Calculated properties

We ran r2SCAN meta-GGA on an AgPm2(103) slab (space group P4/mmm) and found that its E_surf is 0.92 J m⁻². When Mg2GeO4 (space group Fd-3m) (temperature: 300, grain: 20) is calculated with Boltzmann equation in PBEsol, the PBEsol-BTE ⟨κ_lat⟩ at room temperature is 30.90 W m⁻¹ K⁻¹, the smallest principal value of the PBEsol BTE lattice thermal conductivity tensor at room temperature is 30.90 W m⁻¹ K⁻¹, the max/min anisotropy ratio of κ_lat at room temperature from Boltzmann transport calculations using the PBEsol functional is 1.00, the phonon ⟨Γ/ω⟩ at room temperature (PBEsol, BTE) is 0.83 %, the fraction of lattice thermal conductivity due to wave-like tunneling at room temperature from the Boltzmann transport equation with PBEsol is 2.11 % and the average lattice thermal conductivity for a grain size of 20 nm at room temperature (BTE, PBEsol) is 8.61 W m⁻¹ K⁻¹. When a Cd2Au3Ba(301) slab (space group Pnma) is calculated with r2SCAN meta-GGA, the work function is 3.27 eV. We ran r2SCAN meta-GGA on the (10-14) surface of CdInAsS (space group R3m) and found that its E_surf is 0.68 J m⁻². When the (1-11) surface of Ag4TeS5 (space group P-1) is calculated with r2SCAN+rVV10, the E_surf is 0.39 J m⁻². When CdBeSe2 (space group I-42d) (temperature: 300) is calculated with Boltzmann equation in r2SCAN, the orientation-averaged phonon thermal conductivity at room temperature from r²SCAN Boltzmann transport calculations is 7.11 W m⁻¹ K⁻¹, the lattice thermal conductivity along the least conductive direction at room temperature (r2SCAN) is 6.29 W m⁻¹ K⁻¹, the lattice thermal conductivity anisotropy κ_max/κ_min at room temperature (r2SCAN) is 1.19, the mean phonon Γ/ω (r2SCAN, 300 K) is 0.9 % and the fraction of the phonon thermal conductivity carried by interband tunneling at room temperature (r2SCAN BTE) is 1.57 %. We ran strained cells' levels (r2SCAN, without spin-orbit coupling) on SnCaBa (space group Pnma) (temperature: 900, bands: hse06, carriers: electrons, doping: 19) and found that its electron DP constant is 2.8 eV. When Ga11Y3 (space group Immm) is calculated with r2SCAN meta-GGA, the maximum zone-center phonon frequency without the nonanalytic correction is 236 cm^-1, the lowest optical phonon frequency is 28 cm^-1 and the frequency of Y vibrating in phase with its periodic images is 120.1 cm^-1. When Zn4CdSe4S (space group Imm2) is calculated with r2SCAN meta-GGA, the lattice contribution to the thermal conductivity at room temperature, maximized over direction (Boltzmann equation, r2SCAN functional) is 11.05 W m⁻¹ K⁻¹ and the r2SCAN gain in phonon thermal conductivity at room temperature with all elements monoisotopic is 3.2 %. When Pt2Mo (space group Immm) is calculated with DFT (PBEsol), the ω_log is 16.3 meV, the λL (clean limit) is 39 nm, the clean-limit coherence length is 666 nm, the superconducting gap variation over the Fermi surface is 228 % and the electron–phonon coupling constant times mean square phonon energy is 155 meV². When RbCO2N5 (space group Cc) is calculated with r2SCAN+rVV10, the frequency of the lowest-lying optic mode at the zone centre is 38 cm^-1 and the highest zone-centre phonon wavenumber with the longitudinal-optical (LO) correction is 1572 cm^-1. We ran r2SCAN meta-GGA on zincblende magnesium sulphide and found that its bulk elastic modulus is 60 GPa. As measured, MgS (Fm-3m) has a bulk modulus of 78.9 GPa. When MgMnFe (space group Amm2) is calculated with r2SCAN meta-GGA, the largest atom-resolved magnetic moment is 3.46 μB, the magnetization is 0.00 T, the absolute spin polarisation at the Fermi level is 0.00 % and the min(E_non-FM) − EFM is -101 meV per magnetic atom. When Mg2ZnSe2S (space group Cmc21) is calculated with Boltzmann equation in r2SCAN, the fraction of the phonon thermal conductivity carried by interband tunneling at room temperature (r2SCAN BTE) is 1.00 %, the lattice thermal conductivity anisotropy κ_max/κ_min at room temperature (r2SCAN) is 1.13, the lattice thermal conductivity along the least conductive direction at room temperature (r2SCAN) is 9.80 W m⁻¹ K⁻¹, the mean phonon Γ/ω (r2SCAN, 300 K) is 1.1 % and the orientation-averaged phonon thermal conductivity at room temperature from r²SCAN Boltzmann transport calculations is 10.56 W m⁻¹ K⁻¹. When SmAl3(BO3)4 (space group R32) is calculated with r2SCAN+rVV10 (remark: 4f moments left out), the net magnetization is 0.00 Bohr magnetons per atom. We ran r2SCAN meta-GGA on the (20-1) surface of Cu3AsSeS3 (space group Cm) and found that its E_surf is 0.33 J m⁻².